With HSE06-D3(BJ)//r2SCAN+rVV10, we obtain for the reaction O-H* + SiH3(NMe2) → O-SiH3* + HNMe2 (first ligand exchange) on α-cristobalite SiO2(101) with 4.9 single silanols per nm² (1.63 nm² cell) (remark: r2SCAN+rVV10 missed its lab check on barriers) a forward barrier from the adsorbed state of 0.36 eV, a ΔE‡ relative to separated reactants of -0.39 eV, an Ea,rev (from adsorbed products) of 1.01 eV and an overall barrier Eb (biggest climb from any state to a downstream state, up to and including desorption) of 0.75 eV.

With DFT-r2SCAN, we obtain for interstitial Mo in amorphous SiO2 (total charge 0, sample mean over the set of cells) (remark: a learned potential made the glass; an electronic state is unsure; charge or spin leaves the guest in some cells) an atoms-in-molecules charge of Mo at the migration TS of 0.53 e, a total spin moment at the transition state (TS) of the hop of 5 μB, a d_min(Mo–X), X = any atom, migration saddle point of 2.29 Å and a deformation energy of the glass at the diffusion transition state of 0.99 eV.

With LAK on r2SCAN geometries, we obtain for a Ga atom (bonded to 4 O; 3.00 Å from the defect) at interstitial H (charge -1; as H on metal; nearest metals Zn at 1.6 Å, In at 2.1 Å, Ga at 2.3 Å, Ga at 2.9 Å and Ga at 3.0 Å) in amorphous InGaZnO4 cooled from the melt at 270 K/ps (remark: such values missed their lab check; a learned potential made the glass; usually not the lowest form at this charge) a C_Q(⁷¹Ga) of -21.3 MHz.

Calculations on the aqueous cleavage of the Sn-O bond of Sn(OH)2F-OSn(OH)3 (a cluster model of SnO2) by HF (3 further explicit waters, etchant at 1 mol/L, a path on which the metal first binds the new group) with ωB97M-V/C-PCM//B3LYP-D4 (remark: this method missed its lab check; no saddle was found, so a constrained structure stands in for it; includes the metal's uptake of water; the metal may hold too few waters; forms with a further bridge, which can be much lower, were left out) yield a Gibbs free energy of TS2 (Sn–O bond cleavage) relative to the separated reactants at 25 °C of -58.9 kJ mol⁻¹.